At the r2SCAN+rVV10 level, a polar o-phase (Pca21) Hf0.5Zr0.5O2 (001) film with 6 layers of metal ions and vacuum on both sides (polar axis c, Hf and Zr in alternate planes, 1×2 cell, with 2 × (OH⁻ added on the positive face and H⁺ added on the negative face), doped with 1 Ge for Hf per 53 Å² cell, dopants in the outermost cation layer at the polarization's positive face) (remark: this method missed its lab check) shows a segregation energy from the film's middle (negative if favorable) of -1.209 eV per Ge.